| Formula | Case | Theory | Remark | Cl 2p3/2 CLS relative to gas-phase TaCl5 (Cl bonded to Ta, averaged over 5 atoms) [eV] |
|---|---|---|---|---|
| hydroxyl-covered monoclinic HfO2(-111) with OH densities of 2.3 nm⁻² (terminal) and 2.3 nm⁻² (bridging) | Cl atom (in Cl4Ta; bonded to Ta, and to Hf of the surface; Cl-Ta 2.49 Å, Cl-surface Hf 2.59 Å) of the adsorbed product of the step O-H* + TaCl5 → O-TaCl4* + HCl, coverage 0.76 per nm² | PBEsol ΔSCF on r2SCAN+rVV10 geometries | not checked against measurements; the product may have lower forms | -1.86 |